Simulation summary

formula; symmetry; case; theory; conduction-band effective mass [mₑ]
HgCl2; -; sheet; PBE; 0.66
α-quartz BeF₂; -; -; LDA; 0.61
thenardite (Na₂SO₄); No. 70; -; r2SCAN; 0.52
KLiTaNbO₆; No. 146; -; PBE; 2.36